Within r²SCAN+rVV10, YSc2InN4 (P2/m) is found to have a calculated band gap of 1.19 eV.
Within mBEEF, Ir substituting for Co in TaRuCoAl (F-43m) (1/8 substitution) is found to have a substitution energy of -0.77 eV.
Ga2Te5 (C2/m) was studied in PET-OMAD-S+D3(BJ) (machine-learned potential), where its bulk modulus equals 34 GPa.
Within PBEsol, Hf substituting for Lu in KLi2LuSb2 (P-3m1) (1/4 substitution) (remark: doubtful: the moment doesn't fit the electron count, so bands are partly filled on this k-mesh) is found to have a net spin moment of the cell of 0.852 μB and a largest spin moment on one atom of 0.339 μB.
MgPd2Ag6(100) (C2/m) (11.5 Å thick film) was studied in r2SCAN (remark: doubtful), where its density of states within about 0.2 eV of the Fermi level equals 0.327 states/eV per atom.
Within PBEsol, Nb2Pd4TlGa (Pmmm) is found to have a volume of 16.1 Å³ per atom.
AsSCl (P3m1) was studied in r²SCAN+D3(BJ), where its volume equals 22.3 Å³ per atom.
Within HSE06, Zr substituting for Ti (8-fold site) in Ti5Si3O (P63/mcm) (10% Zr substitution) is found to have a density of states within about 0.4 eV of the Fermi level of 0.379 states/eV per atom.
Ca3Pd2As4(001) (C2/m) (16.1 Å thick film) was studied in r2SCAN, where its work function equals 4.24 eV.
A neutral Se self-interstitial in PtNi5Se8 (I-4m2) (28 atoms/cell) was studied in r2SCAN, where its density of states within about 0.4 eV of the Fermi level equals 0.610 states/eV per atom.
Within PET-OMat-S (machine-learned potential), a neutral Sr vacancy (12-fold site) in Sr2Pd5P2 (P4/mmm) (36 atoms per supercell, pure elements as reference) is found to have a defect formation energy of 2.23 eV.
A neutral Se vacancy (4-fold site) in Co9Se8 (I4/mmm) (supercell of 34 atoms, under selenium-rich conditions) was studied in PBEsol, where its defect formation energy equals 4.29 eV.
Within PBEsol, a neutral N vacancy (site 4 of 4) in Y6ScGaN8 (R-3m) (48 atoms per supercell, pure elements as reference) is found to have a defect formation energy of 3.29 eV.
Within PBEsol, NbVO5 (P4/nmm) is found to have a static permittivity of 24.2.
A neutral Ge-on-Ag antisite in Pd6Ag2Ge (P-62m) (27-atom cell) was studied in PBEsol, where its density of states within about 0.4 eV of the Fermi level equals 0.487 states/eV per atom.
Within HSE03, Ta2S3(110) (P21/m) (11.4 Å thick film) (remark: doubtful: this k-mesh is coarse for a metal) is found to have an ionization potential of 3.39 eV.